TlCoMnCl6 in P1; HSE; theoretical band gap 1.1 eV